First-principles data

r2SCAN meta-GGA gives Ni on Si's site at the Frank partial of interstitial type in elemental silicon (Si) in No. 227 (Burgers vector 1/3⟨111⟩, line along ⟨110⟩, fault plane (111), core structure: 5/7 ring, with every atom fourfold, one defect per 15.4 Å of line) a nearest-neighbor distance of Ni at the dislocation core, charge state 0 of 2.22 Å, a net atomic charge of Ni at the dislocation core from Löwdin population analysis, charge state 0 of 0.55 e, a lowest-energy site to core center distance (q = 0) of 1.1 Å and a ΔV/V (Voronoi) of its most favorable site in the clean core (q = 0) of -3.9 %.

DFT (PBEsol) predicts that Ni on Ru's site at the prismatic ⟨a⟩ edge dislocation in Ru in P63/mmc (Burgers vector 1/3⟨11-20⟩, line along [0001], glide plane (1-100), one defect per 8.5 Å of line) has a bulk value of the shortest Ni bond length of 2.62 Å and a net charge on the nickel atom from Löwdin population analysis, in the bulk of 0.43 e.

DFT (PBEsol) gives Ni on Mo's site at the 1/2⟨111⟩ screw dislocation in Mo in Im-3m (Burgers vector 1/2⟨111⟩, line along ⟨111⟩, one defect per 8.1 Å of line) a bulk value of the shortest Ni bond length of 2.71 Å and a net charge on the nickel atom from Löwdin population analysis, in the bulk of 0.43 e.

r2SCAN meta-GGA predicts that interstitial Ni at the Si core of the basal 30° Shockley partial in carborundum (SiC) in No. 186 (4H polytype, Burgers vector 1/3⟨1-100⟩, line along ⟨11-20⟩, glide plane (0001), core structure: glide set, with its core atoms paired along the line, one defect per 12.3 Å of line) has a nearest-neighbor distance of Ni at the dislocation core, charge state +1 of 2.05 Å, a net atomic charge of Ni at the dislocation core from Löwdin population analysis, charge state +1 of 0.82 e, a m_Hirshfeld(Ni) at the dislocation core, q = +1 of 0.73 μ_B, a lowest-energy site to core center distance (q = +1) of 0.6 Å and a ΔV/V (Voronoi) of its most favorable site in the clean core (q = +1) of 6.2 %.

r2SCAN meta-GGA gives Ni on Al's site at the antiphase boundary on (110) in ruthenium monoaluminide (RuAl) in No. 221 (fault vector 1/2[1-11], slid laterally off the ideal configuration) a d_min(Ni–X) at the site nearest the fault plane, X = any neighboring atom of 2.553 Å, a shortest bond length of Ni in the bulk-like region away from the fault of 2.546 Å and a defect relaxation volume away from the fault, in the bulk-like region of -2.3 Å³.

r2SCAN meta-GGA predicts that amorphous Si3N4 with one added Ni atom (q = -1, average of the lowest-energy sites of the cells) (remark: this method missed its lab check; a learned potential made the glass; the guest binds to a flaw of the glass in some cells; charge or spin leaves the guest in some cells) has a nearest-neighbor distance of Ni of 1.95 Å.

r2SCAN meta-GGA gives Ni interstitial in carbon-doped oxide (SiCOH) with CH3:Si = 2:3 (q = +1, average of the lowest-energy sites of the cells) (remark: this method missed its lab check; the glass is a bond-switching model) a nearest-neighbor distance of Ni of 2.02 Å.